Computed values

## (11-20) hexagonal CdTe surface [P63mc], 9.2 Å thin film
PBE results
remark: doubtful: it includes the strain energy of another functional's geometry
E_surf: 0.2 J m-2

## (0 1 0) monoclinic GeO4Zr surface [P21/m], 5.6 Å thin film
rigid-ion Morse (force field) results
E_surf: 2.1 J m-2

## (1 0 0) tetragonal AlAsFe6N2 surface [I-42m], 5.2 Å thin film
r2SCAN results
remark: doubtful: it includes the strain energy of another functional's geometry
E_surf: 1.3 J m-2

## (1 0 0) orthorhombic Ag2GeSiTi2 surface [Pmn21], 7.6 Å thin film
PET-OMat-S (machine-learned potential) results
E_surf: 1.5 J m-2

## (0 1 0) monoclinic BrCl3Li4 surface [C2/m], 3.6 Å thin film
PBE results
remark: doubtful: it includes the strain energy of another functional's geometry
E_surf: 0.2 J m-2

## (11-20) rhombohedral AlAs5Ga4 surface [R3m], 8.1 Å thin film
optB88-vdW results
remark: doubtful: it includes the strain energy of another functional's geometry
E_surf: 0.7 J m-2

## GeSiO4 [Cmmm], (010) surface, 9.2 Å film
MACE-MPA-0+D3(BJ) (machine-learned potential) results
E_surf: 1.5 J m-2

## (1 1 0) rutile-type O2Si surface, 11.9 Å thin film
LDA results
remark: doubtful: it includes the strain energy of another functional's geometry
E_surf: 1.6 J m-2
observed: O2Si (amorphous): mean surface energy = 0.259 J/m² (296 K, surface enthalpy, dried precipitated silica gel, heat of solution calorimetry)

## (11-20) trigonal LuO3Y surface [P3m1], 5.4 Å thin film
BLYP results
remark: doubtful: it includes the strain energy of another functional's geometry
E_surf: 1.3 J m-2

## (11-20) trigonal GaInPSb surface [P3m1], 6.3 Å thin film
PBEsol results
E_surf: 0.4 J m-2

## (11-20) rhombohedral CIn2Te surface [R3m], 5.9 Å thin film
PET-MAD-S 1.6 (machine-learned potential) results
E_surf: 0.7 J m-2

## (0 1 0) monoclinic AlBN2 surface [Cm], 6.8 Å thin film
PET-OMat-S (machine-learned potential) results
E_surf: 1.5 J m-2

## LaAgO2 [P63/mmc], (11-20) surface, 9.6 Å film
PBE results
E_surf: 0.7 J m-2

## (1 1 1) cubic PRu2 surface [Fm-3m], 15.8 Å thin film
r2SCAN results
E_surf: 1.9 J m-2

## Y2In [P63/mmc], (10-10) surface, 18.5 Å film
PBE results
remark: doubtful: it includes the strain energy of another functional's geometry
E_surf: 1.1 J m-2

## (1 1 0) cubic CsRb3 surface [Fm-3m], 16.0 Å thin film
r2SCAN results
remark: doubtful: it includes the strain energy of another functional's geometry
E_surf: 0.1 J m-2

## (1 0 0) orthorhombic O4TaV surface [Cmmm], 9.9 Å thin film
PBE results
E_surf: 1.0 J m-2

## (1 1 0) B2 HfRu surface [Pm-3m], 9.1 Å thin film
PET-MAD-S 1.6 (machine-learned potential) results
E_surf: 2.6 J m-2

## (10-11) rhombohedral OsPt4 surface [R-3m], 7.1 Å thin film
MACE-MPA-0 (machine-learned potential) results
E_surf: 2.0 J m-2

## (11-20) rhombohedral CdPbTe2 surface [R-3m], 6.6 Å thin film
PET-OMat-S (machine-learned potential) results
E_surf: 0.3 J m-2

## (11-20) trigonal AlInSb2 surface [P3m1], 6.7 Å thin film
PBEsol results
E_surf: 0.5 J m-2

## (1 1 1) cubic Cl2Sr surface, 4.0 Å thin film
r2SCAN+rVV10+SOC results
E_surf: 0.3 J m-2

## (1 1 0) monoclinic FeS4Ti2 surface [C2/m], 9.5 Å thin film
LDA results
remark: doubtful
E_surf: 1.3 J m-2

## (1 0 0) D022 InPd3 surface, 6.1 Å thin film
PET-OMat-S (machine-learned potential) results
E_surf: 1.3 J m-2